{"compound": "monoclinic SiGeN₂O", "space_group": "P2₁", "method": "r2SCAN+D3(BJ)", "remark": "doubtful: it includes the strain energy of another functional's geometry", "ΔE_mix vs. Cmc21 Si₂N₂O and Cmc21 Ge₂N₂O [meV atom⁻¹]": 2.766}